Q: What does mBJ give for AgAsSe [Pnma] (remark: doubtful)?
A: The real refractive index (589 nm) is 3.226.

Q: What does DFT-r2SCAN give for molybdenum digermanide (MoGe2) [P6222] (remark: doubtful: two programs disagree under PBEsol)?
A: The real refractive index (589 nm) is 5.214.